monoclinic Ba2Y2O5 in C2/m was studied in r²SCAN, where its r2SCAN electronic dielectric constant equals 3.91.